Calculated properties

tetragonal RuAl5 in I4/mcm, No. 140 by HSE06 → theoretical band gap 0.00 eV
trigonal Ti2N2Se in P-3m1, No. 164 by HSE06 → theoretical band gap 0.00 eV
tetragonal PdNi2Ga in P4/mmm, No. 123 by HSEsol → theoretical band gap 0.00 eV
monoclinic MgPb4Te4Se in C2/m, No. 12 by HSE06 → theoretical band gap 1.20 eV